Computed values

Task: estimate the r2SCAN result for Y2ZnSe4 (Fd-3m).
Answer: bulk modulus 61 GPa

Task: estimate the r2SCAN result for Hg₈Ir₈O₂₇ (P4̄m2, no. 115).
Answer: bulk modulus 177 GPa

Q: What does r2SCAN give for UCo₃Be₂ (P6/mmm, no. 191)?
A: The bulk modulus is 143 GPa.

Q: What does r2SCAN+rVV10 give for Ag (Fm-3m)?
A: The bulk modulus is 113 GPa.
In the lab, it shows a bulk modulus of 103 GPa (isotropic).